Calculated properties

With r²SCAN+D3(BJ), we obtain for CuPt-ordered AsGa2P an E_form of -0.47 eV per atom.
With GGA-PBE, we obtain for hexagonal ReSe4Sn (space group P-6m2) a DOS near EF (about ±0.2 eV) of 0.553 states/eV per atom.